Simulation summary

According to vdW-DF-cx, Ti3Sn [Pm-3m] (+0.5% uniaxial strain along [111]) has a near-Fermi-level density of states (DOS, window half-width ≈ 0.2 eV) of 1.474 states/eV per atom, a strain energy of 0.223 meV per atom and a stress along the uniaxial loading direction (positive for tension) of 1.092 GPa.